Simulation summary

Compound & Symmetry & Case & Method & Magnetic moment [μB/atom] \\
\hline
Sc2TiMnSi2 (001) surface & P-4m2 & 21.1 Å thick film & GGA-PBEsol & 0.14 \\